Computed values

When gaseous ReO(NH2) (name: amidooxorhenium) is calculated with ωB97M-V//ωB97X-D3(BJ) (remark: a ground state's spin is unsure), the weight of Re-centered 5d orbitals in the relaxed anion's excess-electron orbital is 97 % and the rms radius of the anion orbital holding the extra electron after geometry relaxation is 1.3 Å. We ran ωB97M-V//ωB97X-D3(BJ) on gaseous ReMe3 (name: trimethylrhenium) and found that its weight of Re-centered 5d orbitals in the relaxed anion's excess-electron orbital is 58 %, its weight of Re-centered 6s orbitals in the relaxed anion's excess-electron orbital is 31 %, its proportion of the added electron's orbital lying outside the occupied shells of the free atoms at the optimized anion geometry is 4 % and its rms radius of the anion orbital holding the extra electron after geometry relaxation is 1.9 Å.